DFT results

MACE-MPA-0 (machine-learned potential) run on ordered In0.25Ga0.75N [P3m1] finished: formation enthalpy = -0.34 eV/atom
GGA-PBE run on SnSi2Ge3 [Cm] finished: formation enthalpy = 0.07 eV/atom
PET-OMat-S (machine-learned potential) run on MoSi2C3 [P3m1] finished: formation enthalpy = 0.10 eV/atom
LDA run on Ga4P2AsSb [Cm] finished: formation enthalpy = -0.30 eV/atom
BLYP run on Zn5CdO6 [Cm] finished: formation enthalpy = -1.51 eV/atom
vdW-DF-cx run on VWS2Se2 [P3m1] (remark: doubtful: it includes the strain energy of another functional's geometry) finished: formation enthalpy = -0.84 eV/atom
PET-OMAD-S (machine-learned potential) run on ordered HgSe0.2Te0.8 [R3m] finished: formation enthalpy = -0.14 eV/atom
SevenNet-l3i5 (machine-learned potential) run on BiIn [P4/nmm] finished: formation enthalpy = -0.01 eV/atom
SevenNet-l3i5 (machine-learned potential) run on Zr2Ti3N5 [C2/m] finished: formation enthalpy = -1.69 eV/atom
GGA-PBEsol run on HgInGaSe4 [Aem2] finished: formation enthalpy = -0.44 eV/atom
SevenNet-l3i5 (machine-learned potential) run on CdAlTlTe4 [I-4] finished: formation enthalpy = -0.35 eV/atom
SevenNet-l3i5 (machine-learned potential) run on PdNiSi2 [P2_1/m] finished: formation enthalpy = -0.50 eV/atom
GGA-PBEsol run on ordered Hf0.25Zr0.75N [P-3m1], 12% unlike-species pairs, P-3m1 ordering finished: formation enthalpy = -1.93 eV/atom
GGA-PBE run on Er3Fe4Ge4 [Immm] finished: formation enthalpy = -0.50 eV/atom
r²SCAN run on ordered HfGe0.5Si1.5 [C2] (remark: doubtful: it includes the strain energy of another functional's geometry) finished: formation enthalpy = -0.45 eV/atom
GGA-PBE run on Sn4Cu3CaO12 [Im-3] finished: formation enthalpy = -1.42 eV/atom
PBE+D3(BJ) run on GaB5N4P2 [P3m1] finished: formation enthalpy = 0.12 eV/atom
r²SCAN run on RuZnSrO4 [I4mm] finished: formation enthalpy = -1.55 eV/atom
r²SCAN run on CuAgAl [Pmmm] (remark: doubtful: it includes the strain energy of another functional's geometry) finished: formation enthalpy = 0.29 eV/atom
r2SCAN+rVV10 run on SnMoTe4 [P2/m] (remark: doubtful: it includes the strain energy of another functional's geometry) finished: formation enthalpy = -0.10 eV/atom
MACE-MPA-0 (machine-learned potential) run on HfW2TiSi8 [Amm2] (remark: doubtful: it relaxed to a cell whose proportions differ from the given one's by over 8%) finished: formation enthalpy = -0.25 eV/atom
PET-OMat-S (machine-learned potential) run on Fe2PdCo [P3m1] finished: formation enthalpy = 0.11 eV/atom
LDA run on Hg6CdSe2Te5 [R3m] finished: formation enthalpy = -0.18 eV/atom
GGA-PBE run on SrNi4Ga8 [I4/mmm] finished: formation enthalpy = -0.35 eV/atom